Computed values

According to rev-vdW-DF2, the reaction Rh(cod)(Cp)* → Rh(cyclo[CCHCHCHCH])(cod)* + H* on Rh(211) precovered with 7.3 CO per nm² (1.78 nm² cell, cod: 1,5-cyclooctadiene) (remark: this method missed its lab check on clean surfaces' barriers; an adsorbate's ring lies on the surface, and has nearly left its metal) has an activation energy from the adsorbed reactant of 1.05 eV.
At the r²SCAN+rVV10//rev-vdW-DF2 level, the reaction HCOOH* → CHOH* + O* on Ir(211) precovered with 1.8 CH2CHCH2 per nm² (1.09 nm² cell) (remark: the same calculation in rev-vdW-DF2 missed its lab check on clean surfaces' barriers) shows an activation energy from the adsorbed reactant of 0.78 eV, an E_a of the reverse step, with the products adsorbed apart as the reference of 1.28 eV and a transition-state destabilization relative to the clean surface, both energies referenced to the gas (positive = less stable) of 0.14 eV.
According to optB88-vdW//rev-vdW-DF2, the reaction SiH(CH3)3* → Si(CH3)3* + H* on Ru(0001) precovered with 5.9 Cl per nm² (1.02 nm² cell) (remark: the same calculation in rev-vdW-DF2 missed its lab check on clean surfaces' barriers) has an activation energy from the adsorbed reactant of 0.35 eV.